DFT results

According to r²SCAN, the Nb₉B₂N₈ (202̄1) surface (P6̄m2) has a surface formation energy of 2.73 J m⁻².
According to r²SCAN, the Ni₂V₃Si (110) surface (Fd3̄m) has a surface formation energy of 2.47 J m⁻².
According to r²SCAN, CsZr28Se30 (Pmm2) has a specific surface energy of the easiest face in its most favourable termination of 0.18 J m⁻² and a work function of the most stable termination of the lowest-energy surface of 0.86 eV.
At the HSE06 level, AlBiO₃ (Pcca) shows a calculated min. direct gap of 3.54 eV and a calculated band gap with SOC of 3.26 eV.
At the PBE0 level, AlY₇Si₈O₂₈ (P2) shows a volume per atom of 12.5 Å3/atom.
According to r²SCAN+rVV10, InSbF₆ (R3̄) has a modulus of rigidity (G) of 15 GPa and a Young's modulus of elasticity of 38 GPa.
In experiments on VS (phase not stated), the density is 4.89 g/cm³. According to r²SCAN+rVV10, vanadium monosulfide (VS) (P1) has a D_calc of 4.33 g/cm^3, an E_compound − E_competing phases of 266 meV atom⁻¹ and an atomization energy per atom of 5.08 eV per atom.
According to r²SCAN, the NbZn₄Li₃Se₄S₄ (001) surface (P4̄) has a surface formation energy of 0.47 J m⁻².
At the r²SCAN level, Pt₂NiSi₃ (Pnma) shows a volume per atom of 14.0 Å3/atom.
At the r²SCAN level, Sn₂In₂O₇ (Pnma) shows a D_calc of 7.14 g/cm^3 and an atomization energy per atom of 4.62 eV per atom.
According to r²SCAN, LiIrGa2 (Fm-3m) has a modulus of rigidity (G) of 43 GPa and a Young's modulus of elasticity of 116 GPa.
At the r²SCAN+rVV10 level, Zn₂BiLi₃O₆ (C2/m) shows a D_calc of 6.37 g/cm^3, an E_compound − E_competing phases of 12 meV atom⁻¹ and an atomization energy per atom of 4.01 eV per atom.
According to r²SCAN+rVV10, the Cd₄Rb₃CsCl₁₂ (211) surface (Im3̄) has a surface formation energy of 0.43 J m⁻².
At the r²SCAN+rVV10 level, the Be₂CaAs₂ (102) surface (Pnma) shows an ionisation energy of 3.14 eV.
At the r²SCAN+D4 level, GaSiTe (R-3m) shows a compression modulus of 32 GPa.
According to r²SCAN, Y₇LiSi₈ (Pmmn) has a compression modulus of 81 GPa.
At the r²SCAN+U+rVV10 level, the (101) surface of CuMoO4-III (P-1) shows a surface formation energy of 0.78 J m⁻².
At the HSE06 level, MoPb₇S₂₄ (Pm) shows a calculated band gap E_g of 0.19 eV.
At the r²SCANh level, SnAl₃CuAs₄Se (P1) shows a ΔE_f of -0.45 eV per atom.
According to r²SCAN, the (010) surface of Y2ThRu (Pnma) (remark: on (010), next to Y) has an E_a(CH₄(g) dissociative adsorption, r2SCAN) of 0.49 eV, a kinetic barrier to dissociation of surface-bound CH₄ with the r2SCAN meta-GGA of 0.64 eV and an E_TS(CH₄ dissociation, r²SCAN) of 0.49 eV.
At the HSE06 level, SnCs₄Te₃Se (Pnma) shows a calculated band gap E_g of 2.22 eV.
At the r²SCAN level, PdMo₂ (C2/m) shows a D_calc of 10.71 g/cm^3, an E_compound − E_competing phases of 31 meV atom⁻¹, an atomization energy per atom of 5.13 eV per atom and a Fermi-level density of states of 0.62 per eV per atom.
At the r²SCAN level, the Sn₆Cu₃Ir₈Zr₇Sc₃Li₄Sb₄ (321̄) surface (P2) (remark: may be polar) shows a surface formation energy of 1.55 J m⁻².
At the r²SCAN level, Zr₃₀In₄BCBi₁₈ (P31m) shows a compression modulus of 98 GPa.